DFT results

Calculations on CsCaAs in P4/nmm with DFT-PBEsol yield a me* of 0.22 m_0.

With DFT-r2SCAN, we obtain for Al2O4Sr in #62 a me* of 0.67 m_0.

Calculations on Ba4Se3Te in Pmmm with TASK (remark: doubtful) yield a me* of 0.41 m_0.

Calculations on ZnIn4As4S in R3m with DFT-r2SCAN (remark: doubtful: the gap is so narrow that the bands may be inverted) yield a me* of 0.03 m_0.

With DFT-r2SCAN, we obtain for Ca4Se5Sr2Te in #5 (remark: doubtful) a me* of 0.39 m_0.

With DFT-PBEsol, we obtain for KLiSe in #62 a me* of 0.26 m_0.

With DFT-PBEsol, we obtain for Zn6HfO8 in Fm-3m a me* of 0.21 m_0.

With DFT-r2SCAN, we obtain for LiLuSTe in #156 (remark: doubtful) a me* of 0.74 m_0.

Calculations on CsHgO2Rb in #107 with AM05 yield a me* of 0.76 m_0.

Calculations on Ag3PS4 in #121 with DFT-PBEsol yield a me* of 0.19 m_0.

Calculations on InSnI2Br in Cm with DFT-PBEsol yield a me* of 0.43 m_0.

With GLLB-SC, we obtain for Cs2F6Ge in #225 a me* of 0.90 m_0.

Calculations on K2NaO9Ta3 in #164 with DFT-PBEsol yield a me* of 0.39 m_0.

With DFT-PBEsol, we obtain for Al7As2Sb5 in #160 a me* of 0.10 m_0.

Calculations on MgCr2SnO6 in R3 with r2SCAN+rVV10 yield a me* of 1.65 m_0.

Calculations on NaTl4Br3I2 in C2/m with rev-vdW-DF2 yield a me* of 0.51 m_0.

With r2SCAN+D3(BJ)-ATM, we obtain for CaGa2S2Te2 in C2 a me* of 0.49 m_0.

With DFT-PBEsol, we obtain for As2HfO8Sr in #164 a me* of 0.47 m_0.

Calculations on Cd2O8Zr3 in #12 with mBEEF yield a me* of 0.52 m_0.

With DFT-r2SCAN, we obtain for La2O2Te in #164 a me* of 0.71 m_0.

With optB88-vdW, we obtain for Se4SnZn3 in #160 a me* of 0.62 m_0.

Calculations on SrGeN2 in I-42d with DFT-PBEsol yield a me* of 0.28 m_0.

Calculations on ORbTl in #160 with DFT-r2SCAN yield a me* of 0.29 m_0.

Calculations on F6GeSr in #166 with PBEsol+U yield a me* of 0.58 m_0.

Calculations on Cd2Mg3S2Te3 in #160 with DFT-PBEsol yield a me* of 0.19 m_0.

Calculations on Al3AsInSb3 in #6 with DFT-HSE06 yield a me* of 0.12 m_0.

With DFT-r2SCAN, we obtain for CdIn2O6Si in #146 a me* of 0.23 m_0.

Calculations on BaCaS4Sr2 in #10 with DFT-r2SCAN (remark: doubtful) yield a me* of 0.43 m_0.

Calculations on Ca6SeTe5 in #12 with AM05 (remark: doubtful) yield a me* of 0.36 m_0.

Calculations on Sn2PtS6 in P-3m1 with rev-vdW-DF2 yield a me* of 0.40 m_0.

With DFT-PBEsol, we obtain for K2SnTe4Zn in #121 a me* of 0.26 m_0.

Calculations on GaO6ScW in #163 with DFT-r2SCAN yield a me* of 1.22 m_0.